Simulation summary

In experiments on TiO2 (rutile, P42/mnm), the mean surface energy is 2.2 J/m² (calorimetry).
Q: What does DFT-PBEsol give for the (001) surface of rutile TiO2 (P42/mnm) (4.4 Å film)?
A: The surface energy is 2.1 J/m².

Q: What does DFT-PBEsol give for a neutral Mo vacancy (12-fold site) in Mo5As4 (I4/m) (27-atom cell, Mo-rich)?
A: The formation energy is 2.4 eV.

Q: What does RPBE give for a (10$\bar{1}$1)-oriented surface of Ni$_{2}$Cu$_{3}$ (R$\bar{3}$m) (8.7 Å thick film) (remark: doubtful: it includes the strain energy of another functional's geometry)?
A: The surface energy is 2.0 J/m².

Task: estimate the DFT-PBE result for Fe$_{3}$CoB$_{4}$ (Pm).
Answer: density of states within about 0.4 eV of the Fermi level 0.738 states/eV per atom, spin polarisation near the Fermi level -57.46 % and largest spin moment on one atom 1.295 μB

Q: What does hybrid DFT (HSE06) give for MgZn$_{2}$Te$_{3}$ (P3m1)?
A: The computed band gap is 2.1 eV.

Task: estimate the PBE+D3(BJ) result for a germanium-for-arsenic substitution (Ge$_{\mathrm{As}}$) in Zr$_{2}$AlAsTe$_{2}$ (P$\bar{4}$m2) (12.5% Ge doping).
Answer: density of states within about 0.4 eV of the Fermi level 0.270 states/eV per atom

Q: What does PBE+D3(BJ) give for a 2D sheet of Mg$_{2}$ZnCl$_{6}$ (C2/m) (2 layers thick) (remark: doubtful)?
A: The hole mass (harmonic mean over directions) is 2.501 m_e.

Task: estimate the DFT (r2SCAN) result for a (010)-oriented surface of LaAu (Cmcm) (5.7 Å thick film).
Answer: mean distance to the nearest neighbour 3.083 Å, distance between the film's outermost nuclei 3.079 Å and shortest distance between two atoms 3.012 Å

Task: estimate the MACE-MPA-0+D3(BJ) (machine-learned potential) result for chromium triiodide (P3$_{1}$12).
Answer: volume 33 Å³ per atom

Experiment gives ZrSi2 (Cmcm) a work function of 3.95 eV.
Q: What does RPBE give for a (001)-oriented surface of zirconium disilicide (Fddd) (6.7 Å thick film)?
A: The work function is 3.4 eV.

Task: estimate the DFT-PBE result for a (010)-oriented surface of Ga$_{2}$Al$_{3}$P$_{4}$As (Cm) (7.8 Å thick film).
Answer: electron affinity 4.3 eV

Task: estimate the revPBE result for a phosphorus-for-selenium substitution (P$_{\mathrm{Se}}$) in MoSeTe (P$\bar{6}$m2) (substitution level 1/8) (remark: doubtful: it includes the strain energy of another functional's geometry).
Answer: substitution energy 1.0 eV

Task: estimate the DFT-PBEsol result for C substituting for B in TiCrB4 (P6/mmm) (6.25% C).
Answer: density of states within about 0.4 eV of the Fermi level 0.495 states/eV per atom, spin polarisation near the Fermi level 34.66 %, net spin moment of the cell 5.039 μB and largest spin moment on one atom 1.259 μB

Task: estimate the PW91 result for the (001) surface of TiSe (Pnma) (12.5 Å film).
Answer: work function 4.0 eV

Task: estimate the RPBE+D3 result for a neutral Ga vacancy (6-fold site) in InGa2AlO6 (Cm) (30-atom cell, from the pure elements) (remark: doubtful: it includes the strain energy of another functional's geometry).
Answer: formation energy 8.4 eV

Q: What does DFT-PBE give for a chlorine-for-tellurium substitution (Cl$_{\mathrm{Te}}$) (site 2 of 4) in a sheet of ordered W$_{0.5}$Mo$_{0.5}$Te$_{2}$ (substitution level 1/24)?
A: The lattice constant a is 3.483 Å, the lattice constant b is 6.331 Å, the height between the outermost atoms is 4.215 Å, the mean distance from the doped site to its 3 nearest neighbours is 2.482 Å and the change in area per atom is -0.320 %.